First-principles data

HISS gives SrIr4Ga2Ge4 (001) (I-42m, #121) (8.9 Å film) a work function of 4.9 eV.
MS0 predicts that the (110) surface of DyHg (Pm-3m) (5.2 Å film) (remark: doubtful: the cells may be in different spin or electronic states, so their differences needn't come from the stated change) has a net moment of 2.4 μB per atom.
r2SCAN predicts that the point defect V_N^0 in Zr3N2 (Immm, #71) (35-atom cell) has a density of states within about 0.4 eV of the Fermi level of 0.444 states/eV per atom.
sX-LDA predicts that NaBeP (101) (P4/nmm, #129) (13.0 Å film) has a calculated smallest direct gap of 0.840 eV.
r2SCAN gives Cd4HgS4Te (Imm2, #44) a volume of 27 Å³ per atom.
PBEsol predicts that MnGa5 (I4/mcm, #140) has a density of states within about 0.4 eV of the Fermi level of 0.618 states/eV per atom, a spin polarisation near the Fermi level of -14.32 % and a largest spin moment on one atom of 1.394 μB.
HSE06 gives a neutral Ga vacancy in Sr3GaO (Pm-3m) (40-atom cell) a density of states within about 0.4 eV of the Fermi level of 0.456 states/eV per atom.
B1WC predicts that FeRuAl6 (Pmn21) has a median energy of the optical transitions of 3.714 eV.
r²SCAN+D3(BJ)-ATM+SOC gives Mg2Rh4AlSi (P4/mmm, #123) a density of states within about 0.4 eV of the Fermi level of 0.177 states/eV per atom.
MACE-MPA-0 (machine-learned potential) predicts that the point defect Co_Pt (next to 4 Pt and 8 Ti) in Ti5Pt3 (Cmmm, #65) (1 in 12) has a substitution energy of 1.3 eV.
PBEsol gives Pt4Pd4Zn (100) (I4/mmm, #139) (8.2 Å film) a density of states within about 0.2 eV of the Fermi level of 1.398 states/eV per atom.
HSE06 predicts that RbO4Br (100) (Pnma, #62) (4.7 Å film) has a calculated smallest direct gap of 6.234 eV.
HSE06 predicts that the point defect As_S in Ag2HgSnS2Te2 (C2, #5) (1 in 8) (remark: doubtful: it includes the strain energy of another functional's geometry) has a substitution energy of 1.3 eV.
r2SCAN predicts that the point defect Se_Br in KIBr2 (R-3m, #166) (1 in 14) has a substitution energy of 1.8 eV.
r²SCAN+rVV10 gives the point defect F_i^0 in artroeite (H2PbAlO2F3) (36-atom cell, from the pure elements) (remark: doubtful: it includes the strain energy of another functional's geometry) a defect formation energy of -0.3 eV.
PBEsol predicts that the point defect Ca_Rh in L12 TiRh3 (1 in 24) has a substitution energy of 2.3 eV.
PBEsol gives Ni3AgSn3 (010) (Cm, #8) (6.1 Å film) a density of states within about 0.2 eV of the Fermi level of 0.568 states/eV per atom.
MS1 predicts that Nb8Ir (100) (I4/mmm, #139) (4.8 Å film) (remark: doubtful: it includes the strain energy of another functional's geometry) has a surface energy of 2.8 J/m².
TASK gives Pt5Al (10-10) (P-62m, #189) (12.4 Å film) a work function of 5.0 eV.
HSE03 gives the point defect Co_Pt in Cu3Au-type TiPt3 (1 in 24) a density of states within about 0.4 eV of the Fermi level of 0.340 states/eV per atom.
OFR2 predicts that the point defect Cu_Pt^0 (next to 2 Cu and 10 Pt) in Pt3Cu (Cmmm, #65) (32-atom cell) has a density of states within about 0.4 eV of the Fermi level of 0.963 states/eV per atom.
HSE06 predicts that the point defect V_Bi^0 (site 1 of 2) in CsRbMg2Bi2 (P4mm, #99) (24-atom cell, from the pure elements) (remark: doubtful: it includes the strain energy of another functional's geometry) has a defect formation energy of 3.2 eV.
LDA predicts that the point defect Sn_As in Na3AlAs2 (Ibam, #72) (1 in 16) (remark: doubtful: it includes the strain energy of another functional's geometry) has a substitution energy of 2.0 eV.
HSEsol predicts that Y6AlSb2 (10-10) (P-62m, #189) (21.2 Å film) has a work function of 3.1 eV.